Calculated properties

When B2 cobalt aluminide [Pm-3m, No. 221] (applied [001]–[110] shear of +3%) is calculated with AM05 (remark: without LO-TO splitting), the top zone-centre optical mode is 369 1/cm. We ran MEAM (force field) on Ni1 V2 [Fmmm, No. 69] ((010)-plane biaxial strain: +2%) (remark: doubtful: it relaxed to a cell whose proportions differ from the given one's by over 8%; without LO-TO splitting) and found that its top zone-centre optical mode is 315 1/cm. We ran LDA on Ba2SrAs2 [P-3m1] (+1.5% biaxial strain in the (0001) plane, other dimensions held) (remark: without LO-TO splitting) and found that its top zone-centre optical mode is 140 1/cm. We ran PBEsol on Cu1 F6 Ga1 K2 [C2/m, No. 12] (remark: without LO-TO splitting) and found that its top zone-centre optical mode is 573 1/cm. When C1 Pb1 Si8 [R3m, No. 160] is calculated with PET-OMat-S (machine-learned potential) (remark: without LO-TO splitting), the top zone-centre optical mode is 721 1/cm. When H6 Li2 Pd1 [Fm-3m, No. 225] is calculated with r2SCAN (remark: without LO-TO splitting), the top zone-centre optical mode is 2041 1/cm. We ran r2SCAN on Ga1 Mo1 Nb1 Sc1 [P4mm, No. 99] (remark: without LO-TO splitting) and found that its top zone-centre optical mode is 270 1/cm. We ran MACE-MPA-0+D3(BJ) (machine-learned potential) on B2 Ba1 Hf1 O6 [R-3, No. 148] (uniaxial strain ∥ [11-20]: +1%) (remark: without LO-TO splitting) and found that its top zone-centre optical mode is 1201 1/cm. When Br6 Pd1 Se2 [P-1, No. 2] (pressure: 4 GPa) is calculated with rev-vdW-DF2 (remark: without LO-TO splitting), the top zone-centre optical mode is 270 1/cm. When tetraarsenic triselenide (As<sub>4</sub>Se<sub>3</sub>) [R-3m, No. 166] (pressure: 4.5 GPa) is calculated with MACE-MPA-0+D3(BJ) (machine-learned potential) (remark: without LO-TO splitting), the top zone-centre optical mode is 246 1/cm. We ran PBEsol on As2 Ga4 N1 Sb1 [I-42m, No. 121] (pressure: 1.5 GPa) (remark: without LO-TO splitting) and found that its top zone-centre optical mode is 538 1/cm. When Co1 Mn1 [Pm-3m, No. 221] ((110)-plane biaxial strain: +2.4%) is calculated with MEAM (force field) (remark: without LO-TO splitting), the top zone-centre optical mode is 236 1/cm.